Calculated properties

Within r2SCAN+rVV10, Cs<sub>2</sub>RbYCl<sub>6</sub> (Pmmn, no. 59) is found to have a m*<sub>DOS</sub> (electrons) of 0.68 m_e, an electron effective density of states (Nc) at 300 K of 1.4e+19 per cm³, a spacing of the two lowest CBs of 0.03 eV, a hole effective mass of 4.1 m_e, a valence-band density-of-states effective mass of 9.3 m_e and an effective valence band density of states (300 K) of 7.2e+20 per cm³.